Within HSE06, a V_{Ge}^0 center (site 7 of 7) in Ge5Sn in Pmm2, orthorhombic (24-atom simulation cell, Sn-rich chemical potentials) (remark: doubtful: it includes the strain energy of another functional's geometry) is found to have a defect formation enthalpy ΔHf of 2.85 eV.